First-principles data

Cs2Mg2KTlTe4 (Cm), +3% shear deformation between [100] and [010]
functional: GGA-PBEsol
remark: doubtful
CBM effective mass: 0.41 m₀

Zr3TaSi4C8 (P1)
functional: optB88-vdW
density of electronic states g(E) within roughly 0.4 eV on either side of the Fermi level: 0.196 states/eV per atom

Mg4Zn2S3Te3 (P3m1)
functional: HSE06 hybrid DFT
formation energy: -1.09 eV/atom

ZrCoNiCu (Pmmm)
functional: PBEsol+SOC
density of electronic states g(E) within roughly 0.2 eV on either side of the Fermi level: 0.260 states/eV per atom